Computed values

TiO2(101) (anatase, clean surface), Si atom (in C3H9Si; bonded to 3 C, and to O of the surface) of the adsorbed product of the step SiMe3(NMe2) → SiMe3* + NMe2*, coverage 0.86 per nm² by r2SCAN on r2SCAN+rVV10 geometries (remark: the product may have lower forms) → Q_Bader of Si (ground state) 2.88 e, Bader charge on Si in the core-hole state, including the charge of the hole 2.16 e, screening electrons gained by the adsorbate with the core hole (Bader count, which overstates charge transfer) 0.26
an isolated pair of neutral He and Fe atoms, lowest electronic state found, relative to the separate atoms by scalar-relativistic CCSD(T) (remark: not checked against measurements) → E_int at R = 1.2 Å 4.556 eV, E_int at R = 1.3 Å 3.359 eV, E_int at R = 1.4 Å 2.538 eV, E_int at R = 1.5 Å 1.924 eV, E_int at R = 1.6 Å 1.517 eV, E_int at R = 1.8 Å 1.008 eV